MoRh2Zn [P4/mmm], neutral antisite Zn on the Mo sublattice, 32-atom simulation cell by TM → DOS within ~0.4 eV of EF 0.567 states/eV per atom
CoPt4Ni3Si8 [Pm], neutral Pt vacancy (site 1 of 4), 32-atom simulation cell by HISS → DOS within ~0.4 eV of EF 0.175 states/eV per atom
MgGa8 [I4/mmm] by HSE06 hybrid DFT → DOS within ~0.4 eV of EF 0.355 states/eV per atom
Ba3Ta2O7 [I4/mmm], neutral O vacancy (site 3 of 3), 24-atom cell by TM → DOS within ~0.4 eV of EF 0.367 states/eV per atom
In9GaSn2 [P4/mmm], neutral antisite Sn on the In sublattice (site 2 of 4), 24-atom simulation cell by HISS → DOS within ~0.4 eV of EF 0.431 states/eV per atom
TaNb2Ge6 [C222], substitutional Hf impurity at the Ta site, 1-in-4 replacement by HISS → DOS within ~0.4 eV of EF 0.256 states/eV per atom
Nb3Ir [Pm-3n], substitutional Lu impurity at the Nb site, doped with 2.08% lutetium by r²SCAN-L → DOS within ~0.4 eV of EF 0.710 states/eV per atom
Mg5YPt [Cmcm] by DFT (PBEsol) → DOS within ~0.4 eV of EF 0.485 states/eV per atom
Nb4AlC3 MAX phase by vdW-DF-cx → DOS within ~0.4 eV of EF 0.313 states/eV per atom
MgRh2NiC [P4/mmm], neutral Rh vacancy, 30-atom simulation cell by HSE06 hybrid DFT (remark: doubtful: the average over energy may be far from the value at the Fermi level itself, and can even change the other way) → DOS within ~0.4 eV of EF 0.216 states/eV per atom
TiS [P-6m2], substitutional Cl impurity at the S site, 1-in-27 replacement by MS-PBEl → DOS within ~0.4 eV of EF 0.272 states/eV per atom
Sr3YIr8 [Cm] by DFT (PBEsol) → DOS within ~0.4 eV of EF 0.861 states/eV per atom